Q: What does PBEsol give for In2Al3PAs4 in Imm2, orthorhombic?
A: The K_0 is 68 GPa.

Task: estimate the r2SCAN result for NbW4Cr5 in P4/mmm, tetragonal.
Answer: K_0 279 GPa